1. amorphous In-Ga oxide (In:Ga = 1:5), Ga atom (bonded to 4 O; 3.67 Å from the defect) at an O vacancy (charge +2; the missing O was bonded to 3 Ga; nearest metals Ga at 1.9 Å, Ga at 1.9 Å, Ga at 2.0 Å, Ga at 3.5 Å and Ga at 3.6 Å): r2SCAN (remark: such values missed their lab check; a learned potential made the glass) ⁷¹Ga NMR quadrupolar coupling parameter C_Q 12.8 MHz, EFG asymmetry parameter η 0.32
2. Ga-Zn-O in the amorphous phase (Ga:Zn at. ratio 2:1), Ga atom (bonded to 5 O; 3.35 Å from the defect) at interstitial H (charge -1; as H on metal; nearest metals Ga at 1.6 Å, Zn at 1.8 Å, Ga at 3.0 Å, Ga at 3.1 Å and Ga at 3.2 Å): r2SCAN (remark: such values missed their lab check; a learned potential made the glass; usually not the lowest form at this charge; includes a lasting rearrangement of the glass) ⁷¹Ga NMR quadrupolar coupling parameter C_Q -9.0 MHz, EFG asymmetry parameter η 0.85
3. amorphous Ga2O3, Ga atom (bonded to 4 O; 3.89 Å from the defect) at an O vacancy with one H 2.6 Å away (charge -1; as H on metal; the missing O was bonded to 4 Ga; the metals nearest to the vacant site are Ga at 1.5 Å, Ga at 1.8 Å, Ga at 2.3 Å, Ga at 2.3 Å and Ga at 3.3 Å): r2SCAN (remark: such values missed their lab check; a learned potential made the glass; metals trap two of the electrons) ⁷¹Ga NMR quadrupolar coupling parameter C_Q 13.7 MHz, EFG asymmetry parameter η 0.58
4. Ga-Zn-O in the amorphous phase (Ga:Zn at. ratio 5:1), Ga atom (bonded to 4 O and 1 H; to 4 O without the defect; 1.87 Å from the defect) at interstitial H (charge -1; as H on metal; nearest metals Ga at 1.7 Å, Ga at 1.9 Å, Ga at 2.7 Å, Ga at 3.3 Å and Ga at 3.4 Å): LAK on r²SCAN geometries (remark: such values missed their lab check; a learned potential made the glass; usually not the lowest form at this charge) ⁷¹Ga NMR quadrupolar coupling parameter C_Q 15.3 MHz
5. amorphous mixed oxide of indium, gallium and zinc in the atomic proportions 1:4:1, Ga atom (bonded to 4 O at 1.82 to 1.88 Å) (the highest in coupling of 3 such), defect-free, quenched sample 4: HSE06 on r²SCAN geometries (remark: such values missed their lab check; a learned potential made the glass) ⁷¹Ga NMR quadrupolar coupling parameter C_Q 18.5 MHz
6. amorphous mixed oxide of indium, gallium and zinc in the atomic proportions 2:3:1, Ga atom (bonded to 4 O at 1.83 to 1.91 Å), defect-free, quenched sample 8: r2SCAN (remark: such values missed their lab check; a learned potential made the glass; the sign means little, as η is near 1) ⁷¹Ga NMR quadrupolar coupling parameter C_Q 15.9 MHz, EFG asymmetry parameter η 0.94
7. amorphous In-Ga oxide (In:Ga = 1:2), Ga atom (bonded to 4 O and 1 H; to 5 O without the defect; 2.00 Å from the defect) at an O vacancy holding one H (charge -1; as H on metal; the missing O was bonded to 3 Ga; nearest metals Ga at 1.6 Å, Ga at 2.1 Å, Ga at 2.9 Å, In at 3.1 Å and In at 3.4 Å): LAK on r²SCAN geometries (remark: such values missed their lab check; a learned potential made the glass; metals trap two of the electrons, and in HSE06 such forms are almost never as stable as charge +1; includes a lasting rearrangement of the glass) ⁷¹Ga NMR quadrupolar coupling parameter C_Q -14.2 MHz